Calculated properties

Zr6Ti4AgPd in I4/mmm by r2SCAN+rVV10 → theoretical band-gap energy 0.00 eV
TiTa in Imma by DFT (PBEsol) → theoretical band-gap energy 0.00 eV